crystal  space group  case  theory  remark  surface energy [J/m2]  experiment
body-centered tetragonal indium  -  (100) surface, 10.1 Å slab  PET-MAD-S 1.6 (machine-learned potential)  -  0.40  In (I4/mmm): mean surface energy 0.63 J/m² (generally measured just below melting point)
bcc molybdenum  -  (001) surface, 7.8 Å slab  r2SCAN+rVV10  doubtful: it includes the strain energy of another functional's geometry  3.96  Mo (Im-3m): mean surface energy 1.96 J/m² (at melting point)
ordered Hf₀.₂₅Zr₀.₇₅  P6₃/mmc  (0001) surface, 7.6 Å slab  PET-MAD-S 1.6 (machine-learned potential)  -  1.88  -
Ge3 Y1  Cmcm  (001) surface, 5.8 Å slab  r2SCAN meta-GGA  -  1.08  -